First-principles data

We ran rev-vdW-DF2 on MoO3* → MoO2* + O* on Mo(110) and found that its Mo-O separation at the saddle point for the dissociating bond is 2.77 Å, its ν_imag of the transition state (magnitude, slab frozen) is 154 cm-1, its net adsorbate charge at the transition state from Bader analysis is -2.72 e and its ZPVE correction to the forward barrier height is -0.02 eV.